| Formula | Space group | Functional | Result |
|---|---|---|---|
| InPd₂Si | Pmmn, no. 59 | r2SCAN | elastic constant (C11) 135 GPa; elastic constant (C12) 116 GPa; elastic constant (C13) 99.2 GPa; elastic constant (C22) 160 GPa; elastic constant (C23) 98.4 GPa; elastic constant (C33) 152 GPa |
| C₃₄H₂₆Co₂N₈O₁₀ | P1̄, no. 2 | r²SCAN+rVV10 | nearest neighbours (O–H) 0.97 Å; nearest neighbours (C–H) 1.07 Å; nearest neighbours (C–O) 1.24 Å; nearest neighbours (C–N) 1.32 Å; nearest neighbours (C–C) 1.36 Å; nearest neighbours (Co–O) 1.93 Å |
| GaLaSe₃ | C2/m, no. 12 | r²SCAN+rVV10 | elastic constant (C44) 31.9 GPa; elastic constant (C55) 40.0 GPa; elastic constant (C66) 20.0 GPa; elastic constant (C15) 14.5 GPa; elastic constant (C25) 3.9 GPa; elastic constant (C35) 12.8 GPa |
| IrRh₆Ta | P4/mmm, no. 123 | r2SCAN | bulk modulus 293 GPa |
| C₂HfZr | P4/mmm, no. 123 | r2SCAN | electrons per atom (filled shells, Hf 5d) 2.7; electrons per atom (filled shells, Zr 4d) 2.7; electrons per atom (filled shells, C 2p) 3.3; band centre from the Fermi level (filled shells, C 2p) -2.70 eV |
| Mg2GaSbO6 | R3 | r²SCAN with spin–orbit coupling | r2SCAN gap with the coupling 3.44 eV |
| C₆H₆Au₂N₄Sn | C2/c, no. 15 | r²SCAN+rVV10 | shear modulus 7.4 GPa; Young's modulus 19.6 GPa; Poisson ratio 0.32; density 3.73 g/cm³; hydrostatic bulk modulus 10.7 GPa; universal anisotropy index 7.9 |
| InNbO₃ | R3̄, no. 148 | r2SCAN | electron density of states mass 6.2 m_e; effective density of conduction states at 300 K 3.9e+20 per cm³; distance to the next conduction band 0.08 eV; hole mass 0.58 m_e; hole density of states mass 0.58 m_e; effective density of valence states at 300 K 1.1e+19 per cm³ |